First-principles data

With DFT-PBEsol, we obtain for rock-salt yttrium nitride (Fm-3m) a lattice parameter a of 4.855 angstrom, a theoretical density of 5.974 g cm⁻³, a mean nearest-neighbour (NN) spacing of 2.427 angstrom and an average bond length from Y to its 6 closest atoms of 2.427 angstrom. Experiment gives YN (Fm-3m) a = 4.877 Å (NaCl type, 296 K) and a density of 5.89 g/cm³ (X-ray density).

With DFT-PBEsol, we obtain for zinc-blende aluminum arsenide (F-43m) a lattice parameter a of 5.685 angstrom, a theoretical density of 3.684 g cm⁻³, a mean nearest-neighbour (NN) spacing of 2.462 angstrom and an average bond length from Al to its 4 closest atoms of 2.462 angstrom. When it is measured, a = 5.659 Å (single crystal, grown from gallium solution, X-ray diffraction) and the density is 3.73 g/cm³ (300 K).

With DFT-r2SCAN, we obtain for KO3Br (R3m) (+2.4% biaxial strain in the (0001) plane) a lattice parameter a of 6.098 angstrom, a theoretical density of 3.246 g cm⁻³, a mean nearest-neighbour (NN) spacing of 1.923 angstrom, a distance from potassium to the closest atom in its first coordination shell of 2.919 angstrom, a first-shell K bond distance (max.) of 3.103 angstrom and an ε⊥ (normal to the (0001) plane) of -2.885 %. In experiments on unstrained KO3Br (KO3Br type, R3m), a = 6.015, c = 8.142 Å. In experiments on unstrained KO3Br (R3m), the density is 3.27 g/cm³.

Calculations on diamond-cubic germanium (Fd-3m) (pressure: 1.5 GPa) with DFT-PBEsol yield a lattice parameter a of 5.632 angstrom, a theoretical density of 5.401 g cm⁻³, a mean nearest-neighbour (NN) spacing of 2.439 angstrom, a distance from germanium to the closest atom in its first coordination shell of 2.439 angstrom, a first-shell Ge bond distance (max.) of 2.439 angstrom and a ΔV/V0 of -2.128 %. As measured, Ge (diamond, Fd-3m) at ambient pressure has a = 5.658 Å (298 K) and a density of 5.32 g/cm³ (298 K).